First-principles data

Task: estimate the PBEsol+U+SOC result for PrYO₂ (praseodymium yttrium oxide) in No. 166.
Answer: calculated band gap 0.00 eV

Q: What does HSE06 give for ordered Rb₀.₅Na₀.₅Mg₀.₂₅Zn₀.₇₅As in No. 42 (at 3 GPa)?
A: The lattice constant a is 8.408 Å, the lattice constant b is 8.448 Å, the lattice constant c is 15.62 Å, the density is 4.414 g/cm³, the mean distance to the nearest neighbour is 2.765 Å and the shortest distance from Na to its first shell of neighbours is 3.032 Å.

Task: estimate the r²SCAN result for LaYAuZn intermetallic in No. 99.
Answer: density of states within about 0.2 eV of the Fermi level 0.756 states/eV per atom, mean Fermi velocity 3.514 10⁵ m/s, Drude plasma energy (mean over directions) 3.753 eV, Drude plasma energy (in the basal plane) 4.099 eV, Drude plasma energy (along c) 2.941 eV and resistivity times mean free path, ρλ (mean over directions) 15.26 10⁻¹⁶ Ω m²

Task: estimate the GGA-PBEsol result for MnGeN2 in P63/mmc (on the lattice of CoGeN2) (remark: without LO-TO splitting).
Answer: highest zone-center phonon frequency 779 cm⁻¹